Computed values

Within vdW-DF-cx, a RhPt<sub>3</sub>(11-20) slab in R-3m (4.1 Å thick) is found to have an E<sub>vac</sub> − E<sub>F</sub> of 4.98 eV.
a FrCrSe<sub>2</sub>(11-20) slab in R-3m (3.9 Å thick) was studied in HISS (remark: doubtful: it includes the strain energy of another functional's geometry), where its γ<sub>surf</sub> equals 0.23 J m⁻².
Within HSE, Rh2Ni3 in Immm is found to have a calculated electronic band gap of 0.00 eV.
A neutral missing silicon atom (site 1 of 4) in Sn<sub>4</sub>Si<sub>4</sub>C<sub>5</sub>Ge<sub>3</sub> in P1 (32-site supercell) was studied in HSE12s, where its density of states within about 0.4 eV of the Fermi energy equals 0.114 states/eV per atom.
RuCoGaGe in F-43m was studied in SevenNet-0 (machine-learned potential), where its min. optical phonon freq. at Γ (imag. as negative) equals -33.81 cm⁻¹.
a Sc<sub>5</sub>PtIn<sub>4</sub>(101) slab in P4/mmm (9.6 Å thick) was studied in r²SCAN, where its γ<sub>surf</sub> equals 1.34 J m⁻².
The (100) surface of Sr2Sb in I4/mmm (4.9 Å film) was studied in WC, where its VBM depth below vacuum equals 0.76 eV.
IrRh<sub>7</sub> in Fm-3m was studied in GGA-PBEsol, where its lattice constant a equals 7.572 angstrom.
a ScZrNi<sub>2</sub>(110) slab in Fm-3m (6.7 Å thick) was studied in SevenNet-l3i5 (machine-learned potential), where its γ<sub>surf</sub> equals 1.06 J m⁻².
A neutral B interstitial in CaMn2NAs in Cmcm (30-atom cell) was studied in r²SCAN, where its M<sub>tot</sub> per cell equals 1 Bohr magnetons and its maximum site-projected spin moment equals 3.325 Bohr magnetons.
Within MACE-MPA-0 (machine-learned potential), Sn<sub>3</sub>AsTe<sub>2</sub> in I4/mmm is found to have an arithmetic mean of the Voigt and Reuss shear moduli of 20.59 GPa, a Hill-averaged Young's modulus of 52.89 GPa, an elastic modulus C<sub>11</sub> of 73.62 GPa, an elastic modulus C<sub>12</sub> of 44.43 GPa, an elastic modulus C<sub>13</sub> of 17.57 GPa and an elastic modulus C<sub>33</sub> of 67.84 GPa.
Within r²SCAN, a substitutional phosphorus impurity at the antimony site in RbKNaSb in F-43m (1 out of 8) is found to have a lattice constant a of 8.139 angstrom, a mean distance between the dopant and its 8 nearest neighbours of 3.406 angstrom and a per-atom volume change ΔV/V<sub>0</sub> of -2.178 %.
Within GGA-PBEsol, NaLiPbGeCl6 in R3 is found to have an average electron effective mass of 1.01 m0.
TaTi<sub>2</sub>SnSe<sub>8</sub> in P3m1 was studied in OFR2 (remark: doubtful: it includes the strain energy of another functional's geometry), where its formation energy per atom equals -0.90 eV per atom.
The (010) surface of TaRhGe in Pnma (5.7 Å film) was studied in GGA-PBEsol, where its γ<sub>surf</sub> equals 2.65 J m⁻².
A neutral iridium-on-tantalum antisite in TaIrCo<sub>6</sub> in P4/mmm (32-atom supercell, referenced to the pure elements) was studied in GGA-PBEsol, where its defect formation enthalpy ΔH<sub>f</sub> equals 1.25 eV.